AuCuPt<sub>2</sub> (P6<sub>3</sub>/mmc)
functional: PET-MAD-S 1.6 (machine-learned potential)
remark: without LO-TO splitting
top zone-centre optical mode: 245 1/cm

AlHf<sub>4</sub>P (P4/mcc), titanium-for-hafnium substitution, 1 in 16
functional: HSE
substitutional energy: 0.3 eV

AsS<sub>3</sub>Sc (Pnma), tin-for-arsenic substitution, 1 in 8
functional: mBEEF
remark: doubtful: it includes the strain energy of another functional's geometry
substitutional energy: -0.1 eV

TaMnB4 (P6/mmm), neutral B-on-Mn antisite, 48-atom cell
functional: LDA
near-Fermi-level density of states (DOS, window half-width ≈ 0.4 eV): 0.344 states/eV per atom
spin polarization around the Fermi energy: -7.18 %
largest local spin magnetic moment μ<sub>spin</sub>: 2.103 μB